r2SCAN + transition-state theory with a kT/h prefactor gives a Si dangling bond bonded back to two Si atoms and one O atom near the interface between SiO₂ and Si(001), model 3 (0.7 Å into the Si from interface 2, total charge -1, reaction: Si-H → H in one of that atom's back bonds) (remark: one path at one site in one model; a carrier stays in the bands, so the reacting atoms have another charge; the same calculation in HSE06 missed its lab check) a common logarithm of the forward rate coefficient in s⁻¹, with zero-point correction, at 125 °C of -10.1 and a common logarithm of the forward rate coefficient in s⁻¹, with zero-point correction, at 400 °C of -0.5.
RPBE + transition-state theory with a kT/h prefactor predicts that a regular La-O bond near the interface of amorphous La2O3 on amorphous HfO2 (0.9 Å into the amorphous HfO2 from interface 1, total charge 0, reaction: La-O + H2 → La-H + H-O) (remark: one path at one site in one model; the H2 is bound to the site; not checked against measurements) has a common logarithm of the forward rate coefficient in s⁻¹, with zero-point correction, at 125 °C of 7.6, a common logarithm of the forward rate coefficient in s⁻¹, with zero-point correction, at 400 °C of 10.0, a log10 of the ZPE-corrected reverse rate constant in s⁻¹ at 125 °C of 10.6 and a log10 of the ZPE-corrected reverse rate constant in s⁻¹ at 400 °C of 11.8.
r2SCAN + transition-state theory with a kT/h prefactor gives a C dangling bond (backed by three Si, a C adatom over a second-layer C) near the interface of SiO2 on the polar faces of 4H-SiC (model 2) (0.5 Å into the amorphous SiO2 from interface 1, the Si face, (0001), of 4H-SiC against SiO2, total charge 0, reaction: C• + H2 → C-H + H) (remark: one path at one site in one model; the released atom ends up bonded, not free; the same calculation in HSE06 missed its lab check) a common logarithm of the forward rate coefficient in s⁻¹, with zero-point correction, at 125 °C of 11.0, a common logarithm of the forward rate coefficient in s⁻¹, with zero-point correction, at 400 °C of 12.0, a log10 of the ZPE-corrected reverse rate constant in s⁻¹ at 125 °C of -21.4 and a log10 of the ZPE-corrected reverse rate constant in s⁻¹ at 400 °C of -7.2.
HISS + transition-state theory with a kT/h prefactor gives a Si dangling bond (backed by three Si, a centre of the Pb family) near the interface of HfO2/SiO2 on Si(110) (0.8 Å into the Si from interface 4, the lower (110) face of Si against SiO2, total charge 0, reaction: Si• + H2 → Si-H + H) (remark: one path at one site in one model; the released atom ends up bonded, not free; the same calculation in HSE06 missed its lab check) a common logarithm of the forward rate coefficient in s⁻¹, with zero-point correction, at 125 °C of 4.0, a common logarithm of the forward rate coefficient in s⁻¹, with zero-point correction, at 400 °C of 7.9, a log10 of the ZPE-corrected reverse rate constant in s⁻¹ at 125 °C of 4.3 and a log10 of the ZPE-corrected reverse rate constant in s⁻¹ at 400 °C of 8.1.
HISS + transition-state theory with a kT/h prefactor predicts that an N DB with three Ga back bonds near the SiO₂/GaN interfaces on the polar faces (0.8 Å into the GaN from interface 2, the N face, (000-1), of GaN against SiO2, total charge 0, reaction: N-H + H′2 → N-H′ + HH′) (remark: one path at one site in one model; not checked against measurements) has a common logarithm of the forward rate coefficient in s⁻¹, with zero-point correction, at 125 °C of -17.9, a common logarithm of the forward rate coefficient in s⁻¹, with zero-point correction, at 400 °C of -5.1, a log10 of the ZPE-corrected reverse rate constant in s⁻¹ at 125 °C of -17.8 and a log10 of the ZPE-corrected reverse rate constant in s⁻¹ at 400 °C of -5.0.
r2SCAN + transition-state theory with a kT/h prefactor gives V_O near the interface of SiO₂ on Si₀.₇₅Ge₀.₂₅(001), Si₀.₇₅Ge₀.₂₅ lattice-matched in plane to Si (2.0 Å into the amorphous SiO2 from interface 1, total charge 0, reaction: Si-Si + HCl → Si-Cl + H-Si) (remark: one path at one site in one model; may include a change elsewhere in the stack; not checked against measurements) a common logarithm of the forward rate coefficient in s⁻¹, with zero-point correction, at 125 °C of 2.2, a common logarithm of the forward rate coefficient in s⁻¹, with zero-point correction, at 400 °C of 6.8, a log10 of the ZPE-corrected reverse rate constant in s⁻¹ at 125 °C of -14.3 and a log10 of the ZPE-corrected reverse rate constant in s⁻¹ at 400 °C of -3.0.